First-principles data

With PBEsol on HSE06 geometries, we obtain for substitutional vanadium on the titanium site in tetragonal SrTiO3 in I4/mcm (charge -1, spin 1, about C1 symmetry, nucleus: V with 6 O at 1.96 to 2.03 Å, part of the defect and with the most spin) (remark: transition-metal guests' couplings missed their lab check; some of the distortion may be the host's own; the orbital term is left out, and may be large) an A_iso(⁵¹V) of -86.5 MHz and an axial anisotropy (A_∥ − A_iso)/2 of the ⁵¹V hyperfine tensor of 36.3 MHz.